Calculated properties

crystal; symmetry; method; result
Hf2VPd4As4; Pm; r2SCAN; DOS at EF with SOC 0.28 per eV per atom
Nb2W; I4/mmm; r2SCAN; "DOS at EF with SOC 0.96 per eV per atom; cohesive energy with SOC 6.78 eV atom⁻¹"
Cu2HfSn; P63/mmc; r2SCAN; DOS at EF with SOC 0.21 per eV per atom
Hf5Co4Pt; P4/mmm; r2SCAN; "DOS at EF with SOC 0.53 per eV per atom; cohesive energy with SOC 5.91 eV atom⁻¹"